First-principles data

- orthorhombic HfZrTiN3 (space group Imm2), neutral missing N atom (site 3 of 3), calculated in a cell of 30 atoms: DFT (PBEsol) density of electronic states g(E) within roughly 0.4 eV on either side of the Fermi level 0.387 states/eV per atom
- TiNb4AlC2 (space group P-6m2): PET-OMAD-S (machine-learned potential) frequency of the lowest Γ-point optical mode (negative values denote imaginary frequencies) 60.43 cm-1